Crystal; Symmetry; Functional; Result
InScAlN3; P3m1; r²SCAN; "calculated density 5.860 g/cm3; nearest-neighbor distance averaged over all atoms 2.178 Å; unit-cell edge length a 3.129 Å; lattice parameter c 7.645 Å; mean distance d_avg of the 6 nearest atoms from the In site 2.294 Å"
NiPt; Pm-3m; revPBE; "density of electronic states g(E) within roughly 0.2 eV on either side of the Fermi level 1.772 states/eV per atom; mean Fermi speed 3.064 10⁵ m/s"